Calculated properties

- Ag2CrO2(PO4) (C2/m): r²SCAN+U shifted to the HSE06 gap long-wavelength refractive index 2.26, electronic contribution to the dielectric constant 5.09, refractive index at 589 nm 2.64, zero-frequency electronic birefringence Δn(0) 0.370, optical anisotropy Δn (589 nm) 0.808, energy at which direct absorption first reaches 1 per micrometre 1.98 eV
- Sr₂MnGe₂O₇ melilite: r²SCAN+U shifted to the HSE06 gap long-wavelength refractive index 1.73, electronic contribution to the dielectric constant 2.99, refractive index at 589 nm 1.75, zero-frequency electronic birefringence Δn(0) 0.033, optical anisotropy Δn (589 nm) 0.033, Abbe number 40
- Pr₂ZrSe₅ (Pnma): r²SCAN shifted to the HSE06 gap long-wavelength refractive index 3.03, electronic contribution to the dielectric constant 9.17, refractive index at 589 nm 3.53, zero-frequency electronic birefringence Δn(0) 0.104, optical anisotropy Δn (589 nm) 0.228, energy at which direct absorption first reaches 1 per micrometre 1.91 eV
- Na₃Tl₃CrO₈ (R3̄m): r²SCAN shifted to the HSE06 gap long-wavelength refractive index 2.20, electronic contribution to the dielectric constant 4.83, refractive index at 589 nm 2.45, zero-frequency electronic birefringence Δn(0) 0.348, optical anisotropy Δn (589 nm) 0.656, energy at which direct absorption first reaches 1 per micrometre 2.01 eV
- Ca₄BiNTe (Cmcm): r²SCAN shifted to the HSE06 gap + SOC long-wavelength refractive index 2.75, electronic contribution to the dielectric constant 7.58, refractive index at 589 nm 3.19, zero-frequency electronic birefringence Δn(0) 0.098, optical anisotropy Δn (589 nm) 0.074, energy at which direct absorption first reaches 1 per micrometre 1.46 eV
- AgAlSi2O6 (C2/c): r²SCAN shifted to the HSE06 gap long-wavelength refractive index 1.62, electronic contribution to the dielectric constant 2.63, refractive index at 589 nm 1.64, zero-frequency electronic birefringence Δn(0) 0.020, optical anisotropy Δn (589 nm) 0.020, Abbe number 61
- Rb₂K₃NpO₆ (C2/m): r²SCAN shifted to the HSE06 gap long-wavelength refractive index 1.78, electronic contribution to the dielectric constant 3.18, refractive index at 589 nm 1.83, zero-frequency electronic birefringence Δn(0) 0.013, optical anisotropy Δn (589 nm) 0.016, Abbe number 23
- K₂Lu(CO₃)(PO₄) (P2₁/m): r²SCAN shifted to the HSE06 gap long-wavelength refractive index 1.54, electronic contribution to the dielectric constant 2.38, refractive index at 589 nm 1.55, zero-frequency electronic birefringence Δn(0) 0.065, optical anisotropy Δn (589 nm) 0.068, Abbe number 68
- Sc2SeS2 (Immm): r²SCAN shifted to the HSE06 gap long-wavelength refractive index 2.66, electronic contribution to the dielectric constant 7.09, refractive index at 589 nm 2.96, zero-frequency electronic birefringence Δn(0) 0.183, optical anisotropy Δn (589 nm) 0.277, energy at which direct absorption first reaches 1 per micrometre 2.60 eV
- Na₄Pu₃AsS₈ (R3̄m): r²SCAN shifted to the HSE06 gap long-wavelength refractive index 2.47, electronic contribution to the dielectric constant 6.11, refractive index at 589 nm 2.75, zero-frequency electronic birefringence Δn(0) 0.333, optical anisotropy Δn (589 nm) 0.556, energy at which direct absorption first reaches 1 per micrometre 2.28 eV
- YIrO4 (P21/c): r²SCAN shifted to the HSE06 gap long-wavelength refractive index 3.29, electronic contribution to the dielectric constant 10.8, refractive index at 589 nm 3.47, zero-frequency electronic birefringence Δn(0) 0.480, optical anisotropy Δn (589 nm) 1.225, energy at which direct absorption first reaches 1 per micrometre 1.31 eV
- TlAgNpBr₆ (P3̄1c): r²SCAN+rVV10 shifted to the HSE06 gap long-wavelength refractive index 2.03, electronic contribution to the dielectric constant 4.11, refractive index at 589 nm 2.29, zero-frequency electronic birefringence Δn(0) 0.007, optical anisotropy Δn (589 nm) 0.035, energy at which direct absorption first reaches 1 per micrometre 2.12 eV